pair of neutral Ga and Cs atoms in vacuum, lowest-energy state found, with respect to the isolated atoms by scalar-relativistic MP2 (remark: not checked against measurements) → interaction energy (0.45 Å apart) 3358.1 eV, interaction energy (0.5 Å apart) 2422.6 eV, interaction energy (0.6 Å apart) 1362.7 eV, interaction energy (0.7 Å apart) 814.6 eV, interaction energy (0.8 Å apart) 494.4 eV, interaction energy (0.9 Å apart) 303.6 eV
pair of neutral Y and Ag atoms in vacuum, lowest-energy state found, with respect to the isolated atoms by scalar-relativistic MP2 (remark: not checked against measurements) → interaction energy (0.3 Å apart) 10859.9 eV, interaction energy (0.4 Å apart) 5218.6 eV, interaction energy (0.45 Å apart) 3673.4 eV, interaction energy (0.5 Å apart) 2667.5 eV, interaction energy (0.6 Å apart) 1522.2 eV, interaction energy (0.7 Å apart) 913.9 eV
pair of neutral Ar and K atoms in vacuum, lowest-energy state found, with respect to the isolated atoms by scalar-relativistic r2SCAN (remark: not checked against measurements) → interaction energy (2.8 Å apart) 0.236 eV, interaction energy (3 Å apart) 0.130 eV, interaction energy (3.25 Å apart) 0.071 eV, interaction energy (3.5 Å apart) 0.043 eV
pair of neutral Ge and Hf atoms in vacuum, lowest-energy state found, with respect to the isolated atoms by scalar-relativistic CCSD(T) (remark: not checked against measurements; lacks spin-orbit coupling, which matters here) → interaction energy (1 Å apart) 175.2 eV, interaction energy (1.1 Å apart) 111.2 eV, interaction energy (1.2 Å apart) 70.90 eV, interaction energy (1.3 Å apart) 45.37 eV, interaction energy (1.4 Å apart) 28.82 eV, interaction energy (1.5 Å apart) 18.05 eV
an isolated pair of neutral Zn and Ru atoms, lowest electronic state found, relative to the separate atoms by scalar-relativistic ωB97M-V (remark: not checked against measurements) → interaction energy (1.3 Å apart) 34.69 eV, interaction energy (1.4 Å apart) 22.54 eV, interaction energy (1.5 Å apart) 14.53 eV, interaction energy (1.6 Å apart) 8.998 eV, interaction energy (1.8 Å apart) 3.053 eV, interaction energy (2 Å apart) 0.620 eV
pair of neutral Cu and Pt atoms in vacuum, lowest-energy state found, with respect to the isolated atoms by scalar-relativistic r2SCAN (remark: not checked against measurements) → interaction energy (0.35 Å apart) 7920.6 eV, interaction energy (0.4 Å apart) 5374.4 eV, interaction energy (0.45 Å apart) 3777.6 eV, interaction energy (0.5 Å apart) 2717.5 eV, interaction energy (0.6 Å apart) 1432.4 eV, interaction energy (0.7 Å apart) 778.4 eV
pair of neutral Ne and Br atoms in vacuum, lowest-energy state found, with respect to the isolated atoms by scalar-relativistic CCSD(T) (remark: not checked against measurements) → interaction energy (0.15 Å apart) 11564.3 eV, interaction energy (0.2 Å apart) 6734.4 eV, interaction energy (0.25 Å apart) 4286.7 eV, interaction energy (0.3 Å apart) 2816.5 eV, interaction energy (0.35 Å apart) 1914.4 eV, interaction energy (0.4 Å apart) 1343.6 eV
pair of neutral Al and K atoms in vacuum, lowest-energy state found, with respect to the isolated atoms by scalar-relativistic LDA (remark: not checked against measurements) → interaction energy (0.125 Å apart) 12249.7 eV, interaction energy (0.15 Å apart) 8931.0 eV, interaction energy (0.2 Å apart) 5148.0 eV, interaction energy (0.25 Å apart) 3230.9 eV, interaction energy (0.3 Å apart) 2186.3 eV, interaction energy (0.35 Å apart) 1577.8 eV
an isolated pair of neutral Br and Lu atoms, lowest electronic state found, relative to the separate atoms by scalar-relativistic CCSD(T) (remark: not checked against measurements) → interaction energy (1.4 Å apart) 37.09 eV, interaction energy (1.5 Å apart) 23.63 eV, interaction energy (1.6 Å apart) 14.38 eV, interaction energy (1.8 Å apart) 3.437 eV, interaction energy (2 Å apart) -1.831 eV, interaction energy (2.2 Å apart) -4.180 eV
pair of neutral Be and I atoms in vacuum, lowest-energy state found, with respect to the isolated atoms by scalar-relativistic MP2 (remark: not checked against measurements) → interaction energy (1 Å apart) 50.56 eV, interaction energy (1.1 Å apart) 34.20 eV, interaction energy (1.2 Å apart) 22.61 eV, interaction energy (1.3 Å apart) 14.30 eV, interaction energy (1.4 Å apart) 8.400 eV, interaction energy (1.5 Å apart) 4.285 eV
pair of neutral Ne and Hf atoms in vacuum, lowest-energy state found, with respect to the isolated atoms by scalar-relativistic MP2 (remark: not checked against measurements; lacks spin-orbit coupling, which matters here) → interaction energy (2.8 Å apart) 0.209 eV, interaction energy (3 Å apart) 0.128 eV, interaction energy (3.25 Å apart) 0.065 eV
pair of neutral C and O atoms in vacuum, lowest-energy state found, with respect to the isolated atoms by scalar-relativistic r2SCAN (remark: not checked against measurements) → interaction energy (0.05 Å apart) 9976.2 eV, interaction energy (0.07 Å apart) 6393.5 eV, interaction energy (0.1 Å apart) 3843.1 eV, interaction energy (0.125 Å apart) 2712.6 eV, interaction energy (0.15 Å apart) 1993.5 eV, interaction energy (0.2 Å apart) 1168.4 eV
pair of neutral Sc and Mn atoms in vacuum, lowest-energy state found, with respect to the isolated atoms by scalar-relativistic MP2 (remark: not checked against measurements) → interaction energy (0.6 Å apart) 528.9 eV, interaction energy (0.7 Å apart) 282.7 eV, interaction energy (0.8 Å apart) 157.8 eV, interaction energy (0.9 Å apart) 90.83 eV, interaction energy (1 Å apart) 52.33 eV
pair of neutral W and Pt atoms in vacuum, lowest-energy state found, with respect to the isolated atoms by scalar-relativistic PBE0 (remark: not checked against measurements; lacks spin-orbit coupling, which matters here) → interaction energy (1.1 Å apart) 180.3 eV, interaction energy (1.2 Å apart) 109.8 eV, interaction energy (1.3 Å apart) 66.55 eV, interaction energy (1.4 Å apart) 39.76 eV, interaction energy (1.5 Å apart) 22.77 eV, interaction energy (1.6 Å apart) 12.17 eV
pair of neutral H and Au atoms in vacuum, lowest-energy state found, with respect to the isolated atoms by scalar-relativistic CCSD(T) (remark: not checked against measurements) → interaction energy (1.3 Å apart) -2.572 eV
an isolated pair of neutral C and Zr atoms, lowest electronic state found, relative to the separate atoms by scalar-relativistic MP2 (remark: not checked against measurements) → interaction energy (0.125 Å apart) 11119.0 eV, interaction energy (0.15 Å apart) 8022.7 eV, interaction energy (0.2 Å apart) 4681.8 eV, interaction energy (0.25 Å apart) 3038.0 eV, interaction energy (0.3 Å apart) 2034.2 eV, interaction energy (0.35 Å apart) 1393.0 eV
pair of neutral He and Xe atoms in vacuum, lowest-energy state found, with respect to the isolated atoms by scalar-relativistic ωB97M-V (remark: the same calculation in r2SCAN missed its lab check on noble gases' repulsion below 80 eV) → interaction energy (0.35 Å apart) 659.8 eV, interaction energy (0.4 Å apart) 479.7 eV, interaction energy (0.45 Å apart) 360.9 eV, interaction energy (0.5 Å apart) 278.3 eV, interaction energy (0.6 Å apart) 171.1 eV, interaction energy (0.7 Å apart) 107.9 eV
pair of neutral He and Tl atoms in vacuum, lowest-energy state found, with respect to the isolated atoms by scalar-relativistic ωB97M-V (remark: not checked against measurements; lacks spin-orbit coupling, which matters here) → interaction energy (1.2 Å apart) 12.32 eV, interaction energy (1.3 Å apart) 8.429 eV, interaction energy (1.4 Å apart) 5.832 eV, interaction energy (1.5 Å apart) 4.073 eV, interaction energy (1.6 Å apart) 2.863 eV, interaction energy (1.8 Å apart) 1.426 eV
pair of neutral Be and Ni atoms in vacuum, lowest-energy state found, with respect to the isolated atoms by scalar-relativistic LDA (remark: not checked against measurements) → interaction energy (0.35 Å apart) 632.6 eV, interaction energy (0.4 Å apart) 448.2 eV, interaction energy (0.45 Å apart) 327.1 eV, interaction energy (0.5 Å apart) 242.3 eV, interaction energy (0.6 Å apart) 133.7 eV, interaction energy (0.7 Å apart) 73.54 eV
pair of neutral V and Cr atoms in vacuum, lowest-energy state found, with respect to the isolated atoms by scalar-relativistic r2SCAN (remark: not checked against measurements) → interaction energy (0.5 Å apart) 1028.5 eV, interaction energy (0.6 Å apart) 526.5 eV, interaction energy (0.7 Å apart) 277.3 eV
pair of neutral Ni and Cs atoms in vacuum, lowest-energy state found, with respect to the isolated atoms by scalar-relativistic LDA (remark: not checked against measurements) → interaction energy (0.7 Å apart) 702.8 eV, interaction energy (0.8 Å apart) 419.6 eV, interaction energy (0.9 Å apart) 249.9 eV, interaction energy (1 Å apart) 150.0 eV, interaction energy (1.1 Å apart) 91.23 eV, interaction energy (1.2 Å apart) 55.97 eV
pair of neutral Be and Se atoms in vacuum, lowest-energy state found, with respect to the isolated atoms by scalar-relativistic ωB97M-V (remark: not checked against measurements) → interaction energy (0.8 Å apart) 68.30 eV, interaction energy (0.9 Å apart) 44.79 eV, interaction energy (1 Å apart) 29.41 eV, interaction energy (1.1 Å apart) 18.60 eV, interaction energy (1.2 Å apart) 10.90 eV, interaction energy (1.3 Å apart) 5.557 eV
pair of neutral P and Hg atoms in vacuum, lowest-energy state found, with respect to the isolated atoms by scalar-relativistic r2SCAN (remark: not checked against measurements) → interaction energy (2 Å apart) 1.300 eV, interaction energy (2.2 Å apart) 0.368 eV, interaction energy (2.4 Å apart) -0.069 eV, interaction energy (2.6 Å apart) -0.184 eV
an isolated pair of neutral Ge and Ag atoms, lowest electronic state found, relative to the separate atoms by scalar-relativistic CCSD(T) (remark: not checked against measurements) → interaction energy (0.8 Å apart) 429.0 eV, interaction energy (0.9 Å apart) 270.7 eV, interaction energy (1 Å apart) 169.9 eV, interaction energy (1.1 Å apart) 104.8 eV, interaction energy (1.2 Å apart) 64.76 eV, interaction energy (1.3 Å apart) 40.22 eV
pair of neutral Cu and Br atoms in vacuum, lowest-energy state found, with respect to the isolated atoms by scalar-relativistic LDA (remark: not checked against measurements) → interaction energy (0.6 Å apart) 892.4 eV, interaction energy (0.7 Å apart) 520.6 eV, interaction energy (0.8 Å apart) 291.6 eV, interaction energy (0.9 Å apart) 166.4 eV, interaction energy (1 Å apart) 97.97 eV, interaction energy (1.1 Å apart) 58.75 eV
pair of neutral Co and Rb atoms in vacuum, lowest-energy state found, with respect to the isolated atoms by scalar-relativistic ωB97M-V (remark: not checked against measurements) → interaction energy (1.2 Å apart) 41.43 eV, interaction energy (1.3 Å apart) 26.34 eV, interaction energy (1.4 Å apart) 16.83 eV, interaction energy (1.5 Å apart) 10.89 eV, interaction energy (1.6 Å apart) 7.253 eV, interaction energy (1.8 Å apart) 3.068 eV
pair of neutral Ca and Ti atoms in vacuum, lowest-energy state found, with respect to the isolated atoms by scalar-relativistic LDA (remark: not checked against measurements) → interaction energy (1.1 Å apart) 49.03 eV, interaction energy (1.2 Å apart) 31.86 eV, interaction energy (1.3 Å apart) 20.39 eV, interaction energy (1.4 Å apart) 12.70 eV, interaction energy (1.5 Å apart) 7.640 eV, interaction energy (1.6 Å apart) 4.409 eV
an isolated pair of neutral Cl and Br atoms, lowest electronic state found, relative to the separate atoms by scalar-relativistic PBE0 (remark: not checked against measurements) → interaction energy (0.2 Å apart) 11013.1 eV, interaction energy (0.25 Å apart) 6748.7 eV, interaction energy (0.3 Å apart) 4381.1 eV, interaction energy (0.35 Å apart) 3004.7 eV, interaction energy (0.4 Å apart) 2160.8 eV, interaction energy (0.45 Å apart) 1594.6 eV
pair of neutral Cl and Lu atoms in vacuum, lowest-energy state found, with respect to the isolated atoms by scalar-relativistic Hartree-Fock (remark: not checked against measurements) → interaction energy (0.3 Å apart) 7075.6 eV, interaction energy (0.35 Å apart) 4723.6 eV, interaction energy (0.4 Å apart) 3271.6 eV, interaction energy (0.45 Å apart) 2310.9 eV, interaction energy (0.5 Å apart) 1652.6 eV, interaction energy (0.6 Å apart) 896.7 eV
pair of neutral C and S atoms in vacuum, lowest-energy state found, with respect to the isolated atoms by scalar-relativistic PBE0 (remark: not checked against measurements) → interaction energy (0.35 Å apart) 702.3 eV, interaction energy (0.4 Å apart) 498.4 eV, interaction energy (0.45 Å apart) 363.4 eV, interaction energy (0.5 Å apart) 272.2 eV, interaction energy (0.6 Å apart) 164.1 eV, interaction energy (0.7 Å apart) 105.5 eV
pair of neutral Hf and Ir atoms in vacuum, lowest-energy state found, with respect to the isolated atoms by scalar-relativistic ωB97M-V (remark: not checked against measurements; lacks spin-orbit coupling, which matters here) → interaction energy (1.8 Å apart) -1.743 eV, interaction energy (2 Å apart) -4.503 eV
pair of neutral Si and Fe atoms in vacuum, lowest-energy state found, with respect to the isolated atoms by scalar-relativistic r2SCAN (remark: not checked against measurements) → interaction energy (0.5 Å apart) 736.8 eV, interaction energy (0.6 Å apart) 427.3 eV, interaction energy (0.7 Å apart) 260.2 eV, interaction energy (0.8 Å apart) 155.5 eV, interaction energy (0.9 Å apart) 91.87 eV, interaction energy (1 Å apart) 54.85 eV